Computed values

At the r²SCAN level, iridium-193 Mössbauer spectra of Mg₈IrZn₂ [Imm2] shows a chemical isomer shift of Ir relative to iridium metal of 0.57 mm/s.
According to r²SCAN, iridium-193 Mössbauer spectra of NiIrPt₆ [I4/mmm] has a chemical isomer shift of Ir relative to iridium metal of -0.22 mm/s.
According to r²SCAN+rVV10, iridium-193 Mössbauer spectra of PdIrBr₆ [C2/m] has a chemical isomer shift of Ir relative to iridium metal of -1.33 mm/s.
According to r²SCAN+rVV10, the 193Ir Mössbauer spectrum of MnIrSe4 [P2/m] has a chemical isomer shift of Ir relative to iridium metal of -0.62 mm/s.
According to r²SCAN, iridium-193 Mössbauer spectra of IrPtSn₂ [P3̄m1] has a chemical isomer shift of Ir relative to iridium metal of -0.25 mm/s.
According to r²SCAN, the 193Ir Mössbauer spectrum of LaMg5Ir2 [Immm] has a chemical isomer shift of Ir relative to iridium metal of 1.68 mm/s.
According to r²SCAN, the 193Ir Mössbauer spectrum of Sc2MgIr4Ga [P4/mmm] has a chemical isomer shift of Ir relative to iridium metal of -0.01 mm/s.
According to r²SCAN+rVV10, iridium-193 Mössbauer spectra of TlHgIrCl₆ [P312] has a chemical isomer shift of Ir relative to iridium metal of -1.83 mm/s.
At the r²SCAN level, iridium-193 Mössbauer spectra of YHfIrO₆ [P3̄1c] shows a chemical isomer shift of Ir relative to iridium metal of -0.20 mm/s.
At the r²SCAN level, iridium-193 Mössbauer spectra of Y₃Mg₂RuIr₂Zn [Amm2] shows a chemical isomer shift of Ir relative to iridium metal of 2.21 mm/s.
At the r²SCAN level, iridium-193 Mössbauer spectra of K₃IrF₆ [P2₁/c] shows a chemical isomer shift of Ir relative to iridium metal of -3.10 mm/s.
According to r²SCAN, iridium-193 Mössbauer spectra of Ca₂IrPtN [P4/mmm] has a chemical isomer shift of Ir relative to iridium metal of 1.62 mm/s.
At the r²SCAN level, iridium-193 Mössbauer spectra of Mg₄IrAu₂ [R3̄m] shows a chemical isomer shift of Ir relative to iridium metal of -0.20 mm/s.
At the r²SCAN level, iridium-193 Mössbauer spectra of Y₂Ir₂Cu [Immm] shows a chemical isomer shift of Ir relative to iridium metal of 1.74 mm/s.
According to r²SCAN, iridium-193 Mössbauer spectra of RhIr₂Ga₃ [P4/mmm] has a chemical isomer shift of Ir relative to iridium metal of -1.29 mm/s.
At the r²SCAN+rVV10 level, iridium-193 Mössbauer spectra of La₃IrAs [Cmcm] shows a chemical isomer shift of Ir relative to iridium metal of 3.77 mm/s.